Q: What does r²SCAN+U+rVV10 give for C2H7MnO8P in P21/c?
A: The largest spin moment within a sphere is 4.18 μB, the mean spin splitting in the top 1 eV of filled states is 0.001 eV, the mean spin splitting in the bottom 1 eV of empty states is 0.011 eV and the best other order less best altermagnet is 0.0 meV per magnetic atom.

Task: estimate the r2SCAN result for Ti5NbRh4 in P4/mmm.
Answer: mean interband ε2 from 800 to 2500 nm 45

Task: estimate the r2SCAN result for Ru2ZrGa in P4/mmm.
Answer: electrons per atom (filled shells, Ru 4d) 7.4, band centre from the Fermi level (filled shells, Ru 4d) -2.14 eV, electrons per atom (filled shells, Zr 4d) 2.9, band centre from the Fermi level (filled shells, Zr 4d) -2.86 eV, electrons per atom (filled shells, Ga 4s) 1.0 and band centre from the Fermi level (filled shells, Ga 4s) -7.21 eV

Q: What does r2SCAN give for Hf6SnC in R-3?
A: The electrons per atom (filled shells, Hf 5d) is 3.0, the band centre from the Fermi level (filled shells, Hf 5d) is -1.87 eV, the electrons per atom (filled shells, Sn 5s) is 1.3, the band centre from the Fermi level (filled shells, Sn 5s) is -8.24 eV, the electrons per atom (filled shells, Sn 5p) is 3.1 and the band centre from the Fermi level (filled shells, Sn 5p) is -3.06 eV.